{"compound": "interface between V(110) and LiTaO3(11−20)", "method": "r2SCAN+rVV10", "remark": "this method failed a lab check: a work of adhesion's change between two substrates", "work of separation (WoS) [J/m2]": 2.56, "work of adhesion (capped at twice the metal surface energy) [J/m2]": 2.56, "equilibrium wetting angle θeq [°]": 97}
{"compound": "Cmcm YSi(001) on I-43d Sc4C3(110)", "method": "r2SCAN+rVV10", "remark": "this method failed a lab check: work of separation", "work of interfacial separation [J/m2]": 1.75}
{"compound": "PdSe(110) covered by BiF3(101)", "method": "r2SCAN+rVV10", "work of interfacial separation [J/m2]": 0.17, "potential step due to the interface dipole [eV]": 0.39}
{"compound": "AlGaAs2(001) [zincblende (100)] covered by CuScO2(11-20)", "method": "r2SCAN+rVV10", "work of interfacial separation [J/m2]": 1.70, "potential step due to the interface dipole [eV]": -2.38}
{"compound": "I4/m Nb21S8(110) on Fm-3m LiI(100)", "method": "r2SCAN+rVV10", "remark": "this method failed a lab check: work of separation", "work of interfacial separation [J/m2]": 0.66}
{"compound": "SiC2N4(100) covered by PbSe(100)", "method": "r2SCAN+rVV10", "work of interfacial separation [J/m2]": 0.16, "minimum atom–atom distance between film and substrate [Å]": 3.21, "potential step due to the interface dipole [eV]": 0.26}
{"compound": "bilayer CdCl(OH)", "method": "r2SCAN+rVV10", "interlayer separation energy [J/m2]": 0.239}
{"compound": "interface between Re(0001) and Mo2C(101)", "method": "r2SCAN+rVV10", "work of separation (WoS) [J/m2]": 4.35, "work of adhesion (capped at twice the metal surface energy) [J/m2]": 4.35, "equilibrium wetting angle θeq [°]": 67}
{"compound": "GaP(100) covered by AlP(100), coincidence cell 2", "method": "r2SCAN+rVV10", "work of separation (WoS) [J/m2]": 3.07}
{"compound": "Ge(111) covered by Bi2Se3(0001)", "method": "r2SCAN+rVV10", "work of interfacial separation [J/m2]": 0.66}
{"compound": "SrS(100) covered by Cu3TaTe4(100)", "method": "r2SCAN+rVV10", "work of interfacial separation [J/m2]": 0.55, "potential step due to the interface dipole [eV]": 1.02}
{"compound": "TiAl(101) on LiAlO2(100) (γ-LiAlO2 structure)", "method": "r2SCAN+rVV10", "remark": "this method failed a lab check: a work of adhesion's change between two substrates", "work of separation (WoS) [J/m2]": 1.48, "work of adhesion (capped at twice the metal surface energy) [J/m2]": 1.48, "equilibrium wetting angle θeq [°]": 106}
{"compound": "Cu(111) on TiO2(110) (rutile structure)", "method": "r2SCAN+rVV10", "remark": "this method failed a lab check: a work of adhesion's change between two substrates", "work of separation (WoS) [J/m2]": 0.86, "work of adhesion (capped at twice the metal surface energy) [J/m2]": 0.86, "equilibrium wetting angle θeq [°]": 122}
{"compound": "CaHBr(001) covered by tetragonal BaTiO3(100)", "method": "r2SCAN+rVV10", "work of interfacial separation [J/m2]": 0.47, "potential step due to the interface dipole [eV]": 0.94}
{"compound": "B4C(010) covered by HoAs(100)", "method": "r2SCAN+rVV10", "remark": "this method failed a lab check: work of separation", "work of interfacial separation [J/m2]": 1.76}
{"compound": "Cu3TaSe4(100) covered by SrO(100)", "method": "r2SCAN+rVV10", "work of interfacial separation [J/m2]": 0.74, "potential step due to the interface dipole [eV]": -1.68}